First-principles data

HSE06 predicts that monoclinic SrCa₂YTe₄ (P2/m, monoclinic) has a cell volume per atom of 32.3 Å3/atom.

HSE06+D3 gives TeAsCl (P3m1) (remark: doubtful: two programs disagree under rev-vdW-DF2) an electron effective mass m* of 0.20 mₑ.

r2SCAN-L predicts that tetragonal FeIr₄Cd₃ (P4/mmm, tetragonal) has a magnetic moment of 0.54 μ_B/atom.

HSE06+D3 predicts that alpha-O (C2/m, monoclinic) (P = 3 GPa) has a maximum site-projected spin moment of 0.831 μB.

PBEsol+DMFT gives cubic MnPd₂Li (Fm3̄m, cubic) a largest long-lived d-shell local moment in the paramagnetic state of 4.004 μB and a largest instantaneous d-shell magnetic moment of 4.083 μB.

LDA predicts that orthorhombic CaIrSn₂ (Cmcm, orthorhombic) has a mean density of states in a window of roughly ±0.2 eV centred on EF of 0.392 states/eV per atom.

TPSS gives orthorhombic Ge₃SiC (Ima2, orthorhombic) a mean density of states in a window of roughly ±0.2 eV centred on EF of 0.097 states/eV per atom.

N12 gives CdAc2O4 (I4/mmm) a cell volume per atom of 16.5 Å3/atom.

r2SCAN gives high-temperature La₂WO₆ (-2.25% biaxial strain in (001), no Poisson relaxation) (remark: without LO-TO splitting) a maximum zone-center phonon frequency (no LO-TO splitting) of 913 1/cm.

r2SCAN gives rhombohedral Cd₂Hg₃Te₅ (R3m, rhombohedral) a calculated electronic band gap of 0.00 eV.

PET-OMat-S (machine-learned potential) gives tetragonal Mn₄Ni₅ (I4/mmm, tetragonal) (remark: not the ground state) a B0 of 122 GPa.

PBEsol predicts that orthorhombic TaTi₃C₂Al₂ (Pmm2, orthorhombic) (with the lattice vectors of TaTi₃C₂Si₂) has a calculated electronic band gap of 0.00 eV.